DFT results

| compound | space group | system | method | result |
|---|---|---|---|---|
| In$_2$Ga$_3$P$_2$Bi$_3$ | R3m, rhombohedral | - | PET-OMAD-S (machine-learned potential) | lowest optical phonon at the zone centre (negative if imaginary) 21.60 cm⁻¹ |
| ordered Sc$_{0.75}$In$_{0.25}$N | P4/mmm, tetragonal | +1.5% strain applied along the [001] axis | r²SCAN | calculated band gap 0.74 eV |